Sc2SeTe2 (R-3m, rhombohedral) by PET-OMAD-S (machine-learned potential) (remark: doubtful: it includes the strain energy of another functional's geometry) → formation enthalpy -1.36 eV/atom
FeGa3 (P42/mnm), Mn substituting for Fe, 25% Mn by DFT-LDA → net spin magnetisation per cell 1 μ_B, max. atomic spin moment m_s 1.044 μ_B
Ga4AlSb5 (1 0 0) (Imm2, orthorhombic), 4.4 Å film by DFT (PBE) → IP 4.90 eV
La2BiO2 (1 0 0) (I4/mmm, tetragonal), 4.1 Å film by DFT (PBE) → WF 3.53 eV
CdHgS2 (P3m1), Cl substituting for S (next to 1 Cd and 3 Hg), 1 in 18 by DFT (PBEsol) → lattice parameter a 4.171 Å, lattice parameter c 6.792 Å, mean dopant-site bond length (CN = 4) 2.854 Å, relative change in mean atomic volume 1.712 %
Ca3ZnF8 (Pm-3m, cubic) by DFT (PBEsol) → formation enthalpy -3.47 eV/atom
In2Ga3As4Sb (Cm), (010) surface, 6.3 Å film by PET-OMat-S (machine-learned potential) → surface formation energy 0.48 J m-2
AlInB6N8 (Cm, monoclinic) by PET-OMat-S (machine-learned potential) → arithmetic mean of the Voigt and Reuss shear moduli 114.5 GPa, E_VRH 287.6 GPa, frequency of the highest optical mode at Γ in the computed cell 1181 1/cm, E_mix (ref. AlB3N4 and InB3N4, both Pm) 21.86 meV atom⁻¹, Poisson's ratio ν_H in the Hill approximation 0.256, polycrystalline longitudinal sound velocity 9.367 km s⁻¹